With WC, we obtain for AuAsO4 (I-4) a volume of 13.8 A^3/atom.
With BEEF-vdW, we obtain for hafnium tritelluride (P2$_1$/m, #11) a volume of 30.5 A^3/atom.
Calculations on Fe5Co6In (C2/m) with PET-OMat-S (machine-learned potential) yield a volume of 12.1 A^3/atom.
Calculations on BeCd$_3$Te$_4$ (I$\bar{4}$2m, #121) with rMS-RPBEl yield a volume of 32.0 A^3/atom.
Calculations on B$_4$N$_3$P (Imm2, #44) with GFN1-xTB (tight binding) yield a volume of 10.6 A^3/atom.
Calculations on BaO$_6$OsRhSr (R3, #146) with LAK yield a volume of 13.3 A^3/atom.
With DFT-HSE06, we obtain for Ge$_4$O$_3$Se$_5$ (P1, #1) a volume of 23.9 A^3/atom.
With PET-OMat-S (machine-learned potential), we obtain for Ge$_3$PbSSeTe$_2$ (Cm, #8) a volume of 27.4 A^3/atom.